First-principles data

We ran HSE06 on a titanium interstitial defect in o-HfO₂ (Pca2₁, No. 29) (remark: a lower state may be missing; this method missed its lab check) and found that its maximum stable charge state is 4 e and its lowest stable charge state is -2 e. We ran DD-RSH-CAM on a chromium interstitial defect in α-Al₂O₃ (R3̄c, No. 167) (remark: a lower state may be missing; the guest may have taken a host atom's site; a further charge may be stable; the carriers may be the host's own; a charge may not be stable; this method missed its lab check) and found that its maximum stable charge state is 4 e. We ran DD-RSH-CAM on a tantalum atom occupying a carbon lattice site in 4H-SiC (site 2a, first coordination shell 4 × Si, average site–Si distance 1.89 Å) (remark: a further charge may be stable) and found that its maximum stable charge state is 3 e and its lowest stable charge state is -1 e. When a ruthenium interstitial defect in InSb is calculated with HSE06 (remark: a lower state may be missing; the guest may have taken a host atom's site; this method missed its lab check), the maximum stable charge state is 1 e and the lowest stable charge state is 0.00 e. When an iron atom occupying an yttrium lattice site in Al₃YN₄ (Cm, No. 8) (ordered phase of the alloy) is calculated with r2SCAN with HSE06 band edges (remark: this method missed its lab check), the maximum stable charge state is 2 e and the lowest stable charge state is -1 e. When P on C's site in B4C (Cm) (on the 2a site with 6 B neighbours at a mean 1.74 Å) is calculated with r2SCAN with HSE06 band edges (remark: this method missed its lab check), the maximum stable charge state is 1 e and the lowest stable charge state is -1 e. We ran DD-RSH-CAM on a silicon interstitial defect in trigonal Te (P3₁21, No. 152) (remark: a lower state may be missing; a charge may not be stable; a further charge may be stable; this method missed its lab check) and found that its maximum stable charge state is 2 e and its lowest stable charge state is 0.00 e. When Cl on Te's site in rhombohedral Sb2Te3 (R-3m) (on the 3a site with 6 Sb neighbours at a mean 3.17 Å) is calculated with r2SCAN+rVV10 with HSE06 band edges (remark: this method missed its lab check), the maximum stable charge state is 1 e and the lowest stable charge state is 0.00 e. We ran HSE06 on a molybdenum atom occupying a titanium lattice site in TiZrPb₂O₆ (R3m, No. 160) (remark: a further charge may be stable) and found that its maximum stable charge state is 2 e. We ran r2SCAN with HSE06 band edges on a titanium interstitial defect in cubic AlP (remark: a lower state may be missing; a charge may not be stable; a further charge may be stable) and found that its maximum stable charge state is 4 e. We ran HSE06 on an aluminum interstitial defect in tungstenite (WS₂) (P6₃/mmc, No. 194) (remark: a lower state may be missing; a further charge may be stable; a charge may not be stable; this method missed its lab check) and found that its maximum stable charge state is 3 e. When a zirconium atom occupying a niobium lattice site in ferroelectric NbLiO₃ (R3c, No. 161) is calculated with HSE06, the maximum stable charge state is 3 e and the lowest stable charge state is -1 e. We ran DD-RSH-CAM on a niobium atom occupying a molybdenum lattice site in molybdenite (MoS₂) (P6₃/mmc, No. 194) (remark: this method missed its lab check) and found that its maximum stable charge state is 0.00 e and its lowest stable charge state is -1 e. When a rhenium atom occupying a silicon lattice site in β-Si₃N₄ is calculated with r2SCAN with HSE06 band edges, the maximum stable charge state is 2 e and the lowest stable charge state is -4 e. We ran DD-RSH-CAM on a germanium atom occupying a titanium lattice site in anatase TiO₂ (I4₁/amd, No. 141) (remark: the carriers may be the host's own; a charge may not be stable) and found that its maximum stable charge state is 2 e. We ran DD-RSH-CAM on a tantalum atom occupying a boron lattice site in hexagonal BN and found that its maximum stable charge state is 2 e and its lowest stable charge state is -2 e. When a substitutional beryllium impurity in cubic diamond (C) is calculated with HSE06, the maximum stable charge state is 1 e and the lowest stable charge state is -2 e. When a titanium interstitial defect in 2H-WSe₂ is calculated with HSE06 (remark: a lower state may be missing; this method missed its lab check), the maximum stable charge state is 2 e and the lowest stable charge state is 0.00 e. We ran r2SCAN with HSE06 band edges on Sr on Si's site in GeSi3 (P-4m2) (an ordered alloy, on the 2g site with 2 Si + 2 Ge neighbours at a mean 2.38 Å) (remark: a further charge may be stable; this method missed its lab check) and found that its maximum stable charge state is 0.00 e. When a platinum interstitial defect in sinoite (Si₂ON₂) is calculated with DD-RSH-CAM (remark: a lower state may be missing; a further charge may be stable; this method missed its lab check), the maximum stable charge state is 2 e. When a zinc interstitial defect in ferroelectric TaLiO₃ (R3c, No. 161) is calculated with DD-RSH-CAM (remark: a lower state may be missing; the guest may have taken a host atom's site; a further charge may be stable; this method missed its lab check), the maximum stable charge state is 2 e. We ran HSE06 on a platinum atom occupying a silicon lattice site in zinc-blende GeSi and found that its maximum stable charge state is 1 e and its lowest stable charge state is -1 e. When a silicon atom occupying a scandium lattice site in bixbyite Sc₂O₃ (at the 24d position, 6 × O at ⟨d⟩ = 2.12 Å) is calculated with HSE06 (remark: this method missed its lab check), the maximum stable charge state is 1 e and the lowest stable charge state is -1 e. We ran HSE06 on titanium atom replacing molybdenum next to a missing tellurium atom in a free-standing 2H-MoTe₂ monolayer (remark: a charge is only barely stable) and found that its highest stable charge state is 1 e and its most negative stable charge state is -2 e. We ran DD-RSH-CAM on an aluminum atom occupying a zirconium lattice site in ZrHfO₄ (P1̄, No. 2) (ordered phase of the alloy) (remark: this method missed its lab check) and found that its maximum stable charge state is 1 e and its lowest stable charge state is -1 e. We ran r2SCAN with HSE06 band edges on a chromium atom occupying a magnesium lattice site in MgO (remark: a charge may not be stable; the carriers may be the host's own; this method missed its lab check) and found that its maximum stable charge state is 3 e. When a chromium interstitial defect in Cu₂O (Pn3̄m, No. 224) is calculated with r2SCAN with HSE06 band edges (remark: a lower state may be missing; the guest may have taken a host atom's site; a further charge may be stable), the maximum stable charge state is 2 e. When a fluorine interstitial defect in monoclinic Ga₂O₃ is calculated with r2SCAN with HSE06 band edges (remark: a lower state may be missing; the guest may have taken a host atom's site; a charge may not be stable; the carriers may be the host's own), the maximum stable charge state is 3 e. When Sb on La's site in hexagonal La2O3 (P-3m1) is calculated with HSE06 (remark: a further charge may be stable), the maximum stable charge state is 2 e and the lowest stable charge state is 0.00 e. We ran r2SCAN+rVV10 with HSE06 band edges on an arsenic interstitial defect in rhombohedral GeTe (remark: a lower state may be missing; this method missed its lab check) and found that its maximum stable charge state is 1 e and its lowest stable charge state is -1 e. We ran DD-RSH-CAM on a vanadium atom occupying a tin lattice site in rutile SnO₂ (P4₂/mnm, No. 136) (remark: this method missed its lab check) and found that its maximum stable charge state is 1 e and its lowest stable charge state is -1 e. We ran r2SCAN with HSE06 band edges on interstitial Na in ZrSiO4 (I41/amd) (remark: a lower state may be missing) and found that its maximum stable charge state is 1 e and its lowest stable charge state is 0.00 e.